First-principles data

r²SCAN run on orthorhombic GdBO3 (space group Pnma, orthorhombic), H interstitial finished: H-induced change in net cell magnetic moment (one atom added) = 0.01 μB
r²SCAN run on Tl3ZnF5 (space group P-43m) finished: atomic volume = 21.0 Å^3/atom
r²SCAN run on IrGaSn (space group Cmce) finished: net spin moment = 0.00 Bohr magnetons per atom
GGA-PBE run on hexagonal K2W3P3 (space group P-6m2, hexagonal) finished: atomic volume = 24.0 Å^3/atom